DFT results

Q: What does ωB97M-V//ωB97X-D3(BJ) give for the dissociation of gaseous SnCl2I2⁺ into SnClI2 and Cl⁺ (remark: not checked against measurements)?
A: The dissociation energy at 0 K is 6.77 eV.

Q: What does ωB97M-V//ωB97X-D3(BJ) give for bond cleavage in gaseous SnFBr3⁻ yielding SnBr3⁻ and a neutral F atom (remark: not checked against measurements)?
A: The dissociation energy at 0 K is 3.14 eV.

Task: estimate the ωB97M-V//ωB97X-D3(BJ) result for the CH3CHI⁻ + H dissociation channel of gas-phase C2H5I⁻ (a loose complex of fragments) (parent molecule: iodoethane) (remark: not checked against measurements).
Answer: dissociation energy at 0 K 4.06 eV

Task: estimate the ωB97M-V//ωB97X-D3(BJ) result for the AlCl(PH3)⁻ + Cl dissociation channel of gas-phase AlCl2(PH3)⁻ (a loose complex of fragments) (remark: not checked against measurements).
Answer: dissociation energy at 0 K 5.31 eV

Q: What does ωB97M-V//ωB97X-D3(BJ) give for the gas-phase dissociation InCpMe⁺ → InCp⁺ + CH3 (remark: not checked against measurements)?
A: The dissociation energy at 0 K is 2.24 eV.

Q: What does ωB97M-V//ωB97X-D3(BJ) give for the gas-phase dissociation SeMe(NCO)⁺ → SeMe⁺ + NCO (remark: not checked against measurements)?
A: The dissociation energy at 0 K is 2.91 eV.

Q: What does ωB97M-V//ωB97X-D3(BJ) give for the gas-phase dissociation WH6⁺ (rearranged) → WH5⁺ (rearranged) + H (remark: not checked against measurements)?
A: The dissociation energy at 0 K is 2.60 eV.

Q: What does ωB97M-V//ωB97X-D3(BJ) give for the gas-phase dissociation TaCl4(dmae)⁺ → TaCl3(dmae)⁺ + Cl (dmae: 2-dimethylaminoethoxo) (remark: not checked against measurements)?
A: The dissociation energy at 0 K is 0.63 eV.

Q: What does ωB97M-V//ωB97X-D3(BJ) give for the gas-phase dissociation InMe3(C2H4)⁻ → InMe3⁻ + C2H4 (remark: not checked against measurements)?
A: The dissociation energy at 0 K is 0.39 eV.

Task: estimate the ωB97M-V//ωB97X-D3(BJ) result for the gas-phase dissociation Hf(NMe2)3(OH)⁻ → Hf(NMe2)2(OH) + NMe2⁻ (remark: not checked against measurements; more diffuse functions might bind the anion more; the ion is at best metastable).
Answer: dissociation energy at 0 K 2.96 eV

Q: What does ωB97M-V//ωB97X-D3(BJ) give for the gas-phase dissociation Hacnac⁺ → CH3NHC(CH3)CHCO + CH3⁺ (parent molecule: 4-methylamino-3-penten-2-one) (remark: not checked against measurements)?
A: The dissociation energy at 0 K is 5.82 eV.

Task: estimate the ωB97M-V//ωB97X-D3(BJ) result for the gas-phase dissociation BCl2(OEt)⁺ → BCl(OEt)⁺ + Cl (remark: not checked against measurements).
Answer: dissociation energy at 0 K 0.90 eV

Task: estimate the ωB97M-V//ωB97X-D3(BJ) result for the gas-phase dissociation SnMe3(SiCl3)⁺ → SnMe3⁺ + SiCl3 (remark: not checked against measurements).
Answer: dissociation energy at 0 K 0.74 eV

Q: What does ωB97M-V//ωB97X-D3(BJ) give for H loss from CHF2CF2CH2F⁺ to give CHF2CF2CHF⁺ in the gas phase (parent molecule: 1,1,2,2,3-pentafluoropropane) (remark: not checked against measurements)?
A: The dissociation energy at 0 K is 2.16 eV.

Q: What does ωB97M-V//ωB97X-D3(BJ) give for the gas-phase dissociation SiCl2(py)⁺ → SiCl(py) + Cl⁺ (py: pyridine) (remark: not checked against measurements)?
A: The dissociation energy at 0 K is 9.91 eV.

Task: estimate the ωB97M-V//ωB97X-D3(BJ) result for the gas-phase dissociation TaF5(thf)⁻ → TaF4(thf)⁻ (as loosely held pieces) + F (thf: tetrahydrofuran) (remark: not checked against measurements).
Answer: dissociation energy at 0 K 5.45 eV

Task: estimate the ωB97M-V//ωB97X-D3(BJ) result for Cl loss from SiHClBr2⁺ to give SiHBr2⁺ in the gas phase (remark: not checked against measurements).
Answer: dissociation energy at 0 K 1.85 eV

Q: What does ωB97M-V//ωB97X-D3(BJ) give for the gas-phase dissociation Ru(NMe2)2⁻ → Ru(NMe2)⁻ + NMe2 (remark: not checked against measurements; a ground state's spin is unsure; spin-contaminated)?
A: The dissociation energy at 0 K is 3.08 eV.

Task: estimate the ωB97M-V//ωB97X-D3(BJ) result for the gas-phase dissociation MgCpH⁻ → MgCp + H⁻ (remark: not checked against measurements; more diffuse functions might bind the anion more; the ion is at best metastable).
Answer: dissociation energy at 0 K 2.10 eV

Task: estimate the ωB97M-V//ωB97X-D3(BJ) result for the gas-phase dissociation Mo(NMe2)⁺ → Mo + NMe2⁺ (remark: not checked against measurements; a ground state's spin is unsure; the ion is taken intact, though it has a lower isomer).
Answer: dissociation energy at 0 K 4.86 eV

Task: estimate the ωB97M-V//ωB97X-D3(BJ) result for the gas-phase dissociation InH(OMe)⁻ → In(OMe)⁻ + H (remark: not checked against measurements).
Answer: dissociation energy at 0 K 2.62 eV

Q: What does ωB97M-V//ωB97X-D3(BJ) give for the gas-phase dissociation MoO2Cl(NEt2)⁻ → MoO2Cl + NEt2⁻ (remark: not checked against measurements)?
A: The dissociation energy at 0 K is 4.69 eV.

Q: What does ωB97M-V//ωB97X-D3(BJ) give for the gas-phase dissociation PH2(SH)⁻ → PH2⁻ + SH (remark: not checked against measurements)?
A: The dissociation energy at 0 K is 1.63 eV.

Task: estimate the ωB97M-V//ωB97X-D3(BJ) result for the gas-phase dissociation RuH(CO)4⁺ → Ru(CO)4⁺ + H (remark: not checked against measurements).
Answer: dissociation energy at 0 K 2.80 eV

Task: estimate the ωB97M-V//ωB97X-D3(BJ) result for Cl loss from SnCl3(NSi2H6)⁺ to give SnCl2(NSi2H6)⁺ in the gas phase (remark: not checked against measurements; the ion is at best metastable).
Answer: dissociation energy at 0 K 2.21 eV

Q: What does ωB97M-V//ωB97X-D3(BJ) give for the gas-phase dissociation Hf(EtCp)(NMe2)2⁻ → Hf(NMe2)2⁻ + EtCp (remark: not checked against measurements; more diffuse functions might bind the anion more)?
A: The dissociation energy at 0 K is 4.29 eV.

Q: What does ωB97M-V//ωB97X-D3(BJ) give for the gas-phase dissociation AlH2(hmds)⁺ → AlH2⁺ + hmds (hmds: bis(trimethylsilyl)amido) (remark: not checked against measurements)?
A: The dissociation energy at 0 K is 3.66 eV.

Q: What does ωB97M-V//ωB97X-D3(BJ) give for the dissociation of gaseous SiFCl2I⁺ into SiFCl2 and I⁺ (remark: not checked against measurements)?
A: The dissociation energy at 0 K is 3.66 eV.

Q: What does ωB97M-V//ωB97X-D3(BJ) give for the gas-phase dissociation MoCpCl2⁻ → MoCl2⁻ + Cp (remark: not checked against measurements)?
A: The dissociation energy at 0 K is 3.22 eV.

Q: What does ωB97M-V//ωB97X-D3(BJ) give for the gas-phase dissociation AsH(vinyl)⁻ → AsH⁻ + C2H3 (remark: not checked against measurements)?
A: The dissociation energy at 0 K is 3.19 eV.

Task: estimate the ωB97M-V//ωB97X-D3(BJ) result for the gas-phase dissociation SbH2Ph⁺ → SbH2⁺ + Ph (remark: not checked against measurements).
Answer: dissociation energy at 0 K 3.09 eV

Q: What does ωB97M-V//ωB97X-D3(BJ) give for the gas-phase reaction SeHBr⁻ → SeH + Br⁻ (remark: not checked against measurements)?
A: The dissociation energy at 0 K is 0.59 eV.